[r2SCAN meta-GGA] LaPd5Sn [P4/mmm, #123]: ε_1 at 633 nm = 3.0, ε_2 at 633 nm = 23
[r2SCAN meta-GGA] Zn3Al5 [P-1, #2]: ε_1 at 633 nm = -51, ε_2 at 633 nm = 28
[r2SCAN meta-GGA] Mg4NiCu [P4/mcc, #124]: ε_1 at 633 nm = -14, ε_2 at 633 nm = 16
[r2SCAN meta-GGA] Y4Ir3Ga16 [P4/mmm, #123]: ε_1 at 633 nm = 4.3, ε_2 at 633 nm = 30
[r2SCAN meta-GGA] ScNi3Si2 [P6/mmm, #191]: ε_1 at 633 nm = 1.0, ε_2 at 633 nm = 13
[r2SCAN meta-GGA] MgTiPdAu [F-43m, #216]: ε_1 at 633 nm = -0.90, ε_2 at 633 nm = 14
[r2SCAN meta-GGA] Zr3AlN [Cmcm, #63]: ε_1 at 633 nm = 3.5, ε_2 at 633 nm = 19
[r2SCAN+rVV10] Ba3Pd2P3 [Cmcm, #63]: ε_1 at 633 nm = 5.4, ε_2 at 633 nm = 7.6
[r2SCAN meta-GGA] Hf7Co2Bi2 [Imm2, #44]: ε_1 at 633 nm = 4.8, ε_2 at 633 nm = 17
[r2SCAN meta-GGA] Sr4Ir2Ga3 [C2/m, #12]: ε_1 at 633 nm = -4.0, ε_2 at 633 nm = 12
[r2SCAN meta-GGA] Y3AgGa2 [P4/mmm, #123]: ε_1 at 633 nm = -2.2, ε_2 at 633 nm = 27
[r2SCAN meta-GGA] Sc2NiPt2Cu [Ibam]: ε_1 at 633 nm = 1.8, ε_2 at 633 nm = 27